Simulation summary

ZrIrCoAl [F-43m] by PET-OMat-S (machine-learned potential) (remark: without LO-TO splitting) => top zone-centre optical mode 272 cm⁻¹
FePd2Cu [P4/mmm], uniaxial strain ε = +1.5% along [001] by r2SCAN (remark: without LO-TO splitting) => top zone-centre optical mode 250 cm⁻¹
La2Ag2O5 [C2/m], -4.5% (100) biaxial strain, out-of-plane dimension fixed by MS0 => theoretical bandgap energy 0.00 eV
indium niobate (InNbO4) [I-4m2] by DD-r²SCANH => theoretical bandgap energy 3.95 eV
La2Rh4NiPdB2 [I4/mmm] by SCAN+rVV10 => density of states N(E) averaged over approximately EF ± 0.2 eV 0.170 states/eV per atom
VCo2Zn [P4/mmm], +4.5% shear deformation between [110] and [001] by OFR2 => density of states N(E) averaged over approximately EF ± 0.2 eV 1.060 states/eV per atom, mean Fermi speed 1.785 10⁵ m/s, strain energy per atom 6.714 meV/atom, shear stress component 4.253 GPa
Nb3CuAu2Zn6 [Cmmm], uniaxial strain ε = -1.2% along [010] by CHGNet 0.3.0 (machine-learned potential) => strain energy per atom 0.219 meV/atom, uniaxial normal stress (compression negative) -0.363 GPa
bismuth tungstate (Bi2WO6) [Aea2], uniaxial strain ε = -2.25% along [010] by HSE06 => theoretical bandgap energy 3.28 eV